Simulation summary

- a-SiO2 (4.1 OH/nm²) after the reaction O-H* + Mo(NMe2)4 → O-Mo(NMe2)3* + HNMe2, H2 adsorbed, 1.45 nm² supercell, gas pressure 10 Pa: transition-state theory on r²SCAN+rVV10 (remark: not checked against measurements; one patch of a glass that a learned potential made; the adsorbed molecule has a nearly broken bond; the slab has a lower form) log10 of the equilibrium fractional coverage by the intact molecule, ignoring reactions (250 °C) -9.9
- bare W(110), ZrCl4 adsorbed on a full inhibitor layer of butanethiol (bound by BuSH → C4H9* + S* + ½ H2; 2.7 per nm²), less one molecule per cell,, 1.48 nm² cell, gas at 10 Pa: transition-state theory on r²SCAN+rVV10 (remark: not checked against measurements; with estimated vibrations) log10 of the equilibrium fractional coverage by the intact molecule, ignoring reactions (250 °C) 0.0
- amorphous Al2O3 with 7.2 OH per nm², tetrakis(tert-butoxo)hafnium adsorbed, 2.22 nm² cell, gas at 10 Pa: transition-state theory on r²SCAN+rVV10 (remark: not checked against measurements; includes a surface proton's move; one patch of a glass that a learned potential made; the slab has a lower form) log10 of the equilibrium fractional coverage by the intact molecule, ignoring reactions (250 °C) -0.5
- bare Cu(111) slab, N,N-dimethylaniline adsorbed, 0.88 nm² supercell, gas pressure 10 Pa: transition-state theory on optB88-vdW//r²SCAN+rVV10 (remark: not checked against measurements) log10 of the equilibrium fractional coverage by the intact molecule, ignoring reactions (250 °C) -3.2